DFT results

Q: What does r2SCAN give for Sc2S2Te [Immm, no. 71]?
A: The hole effective mass (harmonic mean over directions) is 0.292 m0.